Q: What does DFT (r2SCAN) give for N13 Sc12 Zn1 (space group I4/m)?
A: The largest atomic moment is 0.15 μB, the magnetisation is 0.02 T, the size of the spin polarisation at Fermi level is 25 % and the lead of parallel spins over the best other order is 12 meV per magnetic atom.

Task: estimate the DFT-PBEsol result for Mg3Ir2 (space group I4/mmm).
Answer: density 9.74 g/cm³, energy above competing phases 76 meV/atom and states at Fermi level 0.36 per eV per atom

Task: estimate the HSEsol result for Ag3 As2 Ir5 Sn6 Ti8 (space group I-43m).
Answer: formation energy -0.61 eV/atom

Q: What does r2SCAN with the gap of HSE06, with independent particles give for Br4 Ca3 Mg1 Se1 Te1 (space group R3m)?
A: The film's extinction coefficient k at 193 nm is 1.35 and the film's refractive index n at 193 nm is 2.36.

Task: estimate the r2SCAN+rVV10 result for B3ON2F (space group Pmmn).
Answer: magnetic moment 0.00 μB/atom

Task: estimate the Boltzmann equation in r2SCAN+U result for Mo1 O3 Sm1 (space group R-3) (remark: without scattering by spins).
Answer: ratio of the best direction's lattice thermal conductivity to the worst's at 300 K by the Boltzmann equation in r2SCAN+U 1.19, lattice thermal conductivity in its worst direction at 300 K by the Boltzmann equation in r2SCAN+U 6.08 W/(m K) and mean lattice thermal conductivity in r2SCAN+U at 300 K 6.45 W/(m K)

Task: estimate the DFT (r2SCAN) result for O8 Pb6 Ti1 (space group P21).
Answer: bulk modulus 21 GPa

Task: estimate the r2SCAN+D4 result for Pt2 Sb1 Te2 (space group P63/mmc).
Answer: density 10.92 g/cm³, energy above competing phases 31 meV/atom and states at Fermi level 0.33 per eV per atom

Task: estimate the DFT (r2SCAN) result for rhombohedral PZT (PZT 75/25) (space group R3c).
Answer: volume 14.2 Å³/atom

Q: What does DFT (r2SCAN) give for Co1 Fe7 (space group Im-3m)?
A: The width of the hyperbolic range of photon energy is 0.00 eV, the chroma C* is 1, the lightness L* is 77, the redness a* is 1, the yellowness b* is 0.0 and the least plasma energy over polarisations is 6.21 eV.

Task: estimate the DFT (r2SCAN) result for delafossite CoPdO2 (space group R-3m).
Answer: density 8.01 g/cm³, energy above competing phases -79 meV/atom, cohesive energy 4.70 eV/atom and states at Fermi level 0.12 per eV per atom

Task: estimate the DFT (r2SCAN) result for the (1 1 0) surface plane of Bi4 Cu3 La3 (space group I-43d).
Answer: surface energy 0.97 J/m2

Q: What does DFT (r2SCAN) give for InAlO3 (space group R3m)?
A: The shear modulus is 96 GPa and the Young's modulus is 249 GPa.

Task: estimate the derived from first-order quasi-harmonic phonons in HSE06 (with r2SCAN's k-mesh correction) result for Mg4 N6 O6 Si6 Te1 (space group P-43m).
Answer: thermoelastic relaxation strength at 300 K by HSE06 2.20 parts per thousand

Task: estimate the DFT (r2SCAN) result for O12 Rb2 Te1 W3 (space group P31c).
Answer: bulk modulus 57 GPa

Task: estimate the r2SCAN+U result for Cs2 Ga1 Ni1 O4 (space group I-4).
Answer: largest atomic moment 1.94 μB, magnetisation 0.00 T and lead of parallel spins over the best other order -6 meV per magnetic atom

Task: estimate the r2SCAN+rVV10 result for the (0 1 0) surface plane of Ag2 Ge1 Te3 (space group Cc).
Answer: ionization potential 5.24 eV

Task: estimate the AMSET without the carriers' screening of phonons (r2SCAN's bands fitted to HSE06's, with spin-orbit coupling) result for Ba4 Bi2 O1 (space group I4mm).
Answer: mobility of electrons at 600 K by AMSET 38 cm²/(V s), peak power factor with electrons at 600 K by AMSET 2.9 μW/(cm K²), Seebeck coefficient with 10¹⁹ electrons per cm³ at 600 K by AMSET -216 μV/K, peak figure of merit with electrons at 600 K for an assumed lattice 0.15, mobility of electrons at 600 K by AMSET along the second-best axis 51 cm²/(V s) and rate at which polar phonons scatter electrons in the pure crystal at 600 K 177.1 per ps

Task: estimate the DFT (r2SCAN) result for the (20-1) surface of Cu4B4TeSe7 (space group P1) (remark: may be polar).
Answer: surface energy 0.37 J/m2

Task: estimate the DFT (r2SCAN) result for the (0 1 0) surface plane of O4 Ta1 Ti1 (space group Pmn21).
Answer: work function 3.86 eV

Task: estimate the DFT (r2SCAN) result for alpha-manganous sulfide (space group Fm-3m).
Answer: formation energy -1.08 eV/atom
In the lab, it shows a formation enthalpy of -1.06 eV/atom (green, I).

Q: What does hybrid DFT (HSE06) give for Bi2 Cs1 Rb1 (space group P21) (temperature: 300)?
A: The lattice thermal conductivity along c at 300 K by the Boltzmann equation in HSE06 is 0.14 W/(m K).

Task: estimate the r2SCAN+rVV10 result for Ba1 Na2 S4 (space group I4/mcm).
Answer: formation energy -1.26 eV/atom

Q: What does DFT (r2SCAN) give for N3 Ti3 Zr1 (space group Cm)?
A: The magnetic moment is 0.00 μB/atom.

Task: estimate the r2SCAN+rVV10 result for MgMnS2 (space group Pmn21).
Answer: volume 22.5 Å³/atom

Q: What does r2SCANh, of the electrons alone, at long wavelengths give for CdTa2O6 (cadmium metatantalate) (space group R3)?
A: The birefringence is 0.032 and the refractive index is 2.185.

Q: What does DFT (r2SCAN) give for B1 Ba1 F1 O4 Ti1 (space group P63)?
A: The volume is 12.8 Å³/atom.

Q: What does Meep, on r2SCAN give for Re8CuAl5 (space group P4/nmm)?
A: The wire-grid extinction ratio at 365 nm is 48.7 dB and the wire-grid transmittance at 365 nm is 58 %.

Task: estimate the DFT (r2SCAN) result for As1 In1 Li1 P1 Zn1 (space group P3m1).
Answer: volume 20.1 Å³/atom

Task: estimate the r2SCAN+rVV10 result for PbGe2Te3 (space group P3m1).
Answer: magnetic moment 0.00 μB/atom

Q: What does r2SCAN+rVV10 give for Bi4 Te1 (space group P-3m1)?
A: The formation energy is -0.09 eV/atom.

Task: estimate the DFT (r2SCAN) result for Ag6 Ba1 Ge4 Mg2 O12 (space group C2/m).
Answer: magnetic moment 0.00 μB/atom